Within r2SCAN molecular dynamics, the recoil ejection of Al from the surface of O-modified Al(111) (7.3 O nm⁻² added to the bare surface) (kick along the outward normal to the Al atom, which has 8 Al-Al and 2 Al-O bonds to the surface and lies 0.70 Å below the highest atom, 0.83 nm² cell at 0 K, one trajectory after a recoil of 7.078 eV) is found to have an out-of-plane kinetic energy of the aluminum atom at 7.66 fs of 6.65 eV, an out-of-plane kinetic energy of the aluminum atom at 15.56 fs of 6.26 eV, an out-of-plane kinetic energy of the aluminum atom at 22.34 fs of 5.70 eV, an out-of-plane kinetic energy of the aluminum atom at 31.13 fs of 4.60 eV, an out-of-plane kinetic energy of the aluminum atom at 41.13 fs of 3.41 eV and an out-of-plane kinetic energy of the aluminum atom at 50.77 fs of 2.52 eV.